Calculated properties

aluminum-doped wurtzite Ga0.75Sc0.25N (16.7% of cation sites), σ = 0, Ga28Sc12Al8N48 SQS (one configuration), homogeneous P reversal, wurtzite → h-BN-like → inverted wurtzite by r2SCAN+rVV10 (remark: this method missed its lab check; real films switch at far lower fields) → intrinsic Ec from the steepest slope of the path (forward) 24.4 MV/cm, intrinsic coercive field from the maximum slope of the switching path, backward 24.5 MV/cm